DFT results

compound  symmetry  theory  result
orthorhombic Ti4Ta2Ge5  No. 72  r2SCAN  ε2^inter(3 eV) 14; ε2^inter(5 eV) 14
orthorhombic Sr2NiRhGe2  No. 72  r²SCAN+rVV10  ε2^inter(3 eV) 7.5; ε2^inter(5 eV) 4.2
hexagonal LaPdCu4  No. 187  r2SCAN  ε2^inter(0.5 eV) 120; ε2^inter(0.75 eV) 76; ε2^inter(1 eV) 37; ε2^inter(1.25 eV) 21; ε2^inter(1.5 eV) 13; ε2^inter(2 eV) 12
LaPd4Pt2  I4/mmm  r2SCAN  ε2^inter(3 eV) 13; ε2^inter(5 eV) 7.7
cubic Na3PTe4  No. 217  r²SCAN+rVV10  ε2^inter(3 eV) 8.6; ε2^inter(5 eV) 6.4
hexagonal Zr3Rh9Sn3Si2  No. 189  r2SCAN  ε2^inter(0.5 eV) 51; ε2^inter(0.75 eV) 38; ε2^inter(1 eV) 26; ε2^inter(1.25 eV) 21; ε2^inter(1.5 eV) 22; ε2^inter(2 eV) 18
V3W13  Amm2  r2SCAN  ε2^inter(3 eV) 21; ε2^inter(5 eV) 22
Ag2ZnGa6  C2/m  r2SCAN  ε2^inter(0.5 eV) 162; ε2^inter(0.75 eV) 106; ε2^inter(1 eV) 85; ε2^inter(1.25 eV) 68; ε2^inter(1.5 eV) 47; ε2^inter(2 eV) 32
Ti5Si2Sb  I4/mcm  r2SCAN  ε2^inter(0.5 eV) 72; ε2^inter(0.75 eV) 37; ε2^inter(1 eV) 24; ε2^inter(1.25 eV) 22; ε2^inter(1.5 eV) 19; ε2^inter(2 eV) 19
hexagonal La2AuAl3  No. 194  r2SCAN  ε2^inter(3 eV) 15; ε2^inter(5 eV) 8.3
orthorhombic Ti  No. 69  r2SCAN  ε2^inter(3 eV) 16; ε2^inter(5 eV) 5.7
trigonal Cs3Ag2CdBr9  No. 164  r²SCAN+rVV10  ε2^inter(3 eV) 0.25; ε2^inter(5 eV) 0.79
orthorhombic ScZr2  No. 63  r2SCAN  ε2^inter(3 eV) 14; ε2^inter(5 eV) 7.4
cubic MgRhPdSn  No. 216  r2SCAN  ε2^inter(0.5 eV) 42; ε2^inter(0.75 eV) 11; ε2^inter(1 eV) 5.6; ε2^inter(1.25 eV) 5.6; ε2^inter(1.5 eV) 6.5; ε2^inter(2 eV) 7.2
monoclinic Ca2CuTaO6  No. 11  r2SCAN  ε2^inter(0.5 eV) 2.0; ε2^inter(0.75 eV) 4.0; ε2^inter(1 eV) 9.1; ε2^inter(1.25 eV) 7.5; ε2^inter(1.5 eV) 6.4; ε2^inter(2 eV) 4.9
cubic Mg8Rh4B  No. 227  r2SCAN  ε2^inter(0.5 eV) 89; ε2^inter(0.75 eV) 54; ε2^inter(1 eV) 24; ε2^inter(1.25 eV) 18; ε2^inter(1.5 eV) 21; ε2^inter(2 eV) 17